Calculated properties

Crystal; Symmetry; Method; Uranium 6d occupation number per atom; Occupied U 6d band centre relative to the VBM [eV]; Uranium 5f occupation number per atom; Occupied U 5f band centre relative to the VBM [eV]; Oxygen 2p occupation number per atom; Occupied O 2p band centre relative to the VBM [eV]
Rb4PbU3O12; Im-3m, #229; r2SCAN; 1.8; -3.26; 2.5; -2.11; 4.6; -2.26